When the reaction of NH2OH, via its O atom, with the Ta2O5 cluster model TaO(OH)2-OTaO(OH)2 that breaks the Ta–O bond in aqueous solution (explicit solvation by 3 further H2O, 1 mol dm⁻³ etchant, mechanism in which the metal first coordinates the new ligand) is calculated with r2SCAN-D4/SMD//B3LYP-D4 (remark: this method missed its lab check; includes the metal's uptake of water; the metal may hold too few waters; forms with a further bridge, which can be much lower, were left out), the free energy of the pre-reaction complex with respect to the isolated reactants at 25 °C is -78.6 kJ mol⁻¹, the relative Gibbs energy of TS1 (Ta-O bond forming and H transfer, 25 °C, separated reactants taken as zero) is -71.0 kJ mol⁻¹, the Gibbs free energy at 25 °C of intermediate Int1 (after the metal binds a new ligand other than water, before bond cleavage) referenced to the infinitely separated reactants is -111.8 kJ mol⁻¹, the relative Gibbs energy of TS2 (hydrogen transfer, 25 °C, separated reactants as zero) is -89.1 kJ mol⁻¹, the ΔG of the second intermediate vs. separated reactants (bond intact, new ligand other than H2O on the metal, 25 °C) is -85.9 kJ mol⁻¹ and the G(TS3, Ta-O breaking) − ΣG(isolated reactants) at 25 °C is -50.6 kJ mol⁻¹.

When an ordered monolayer of the silanetriol C12H28O3Si (O-H* + R-Si(OH)3 → O-Si(OH)2R* + H2O, R = dodecyl) on hydroxylated m-HfO2(-111) surface, 2.3 terminal OH groups and 2.3 bridging OH groups per nm² (2.29 molecules/nm², 1 per cell) is calculated with optB88-vdW on rev-vdW-DF2 geometries (remark: this kind of calculation missed its lab check; such changes were mostly too negative; the silanes aren't cross-linked; protons moved, so the layer isn't quite the equation's product; includes a rearrangement of the surface), the Φ_coated − Φ_uncoated (step in E_vac at zero band bending) is -1.33 eV.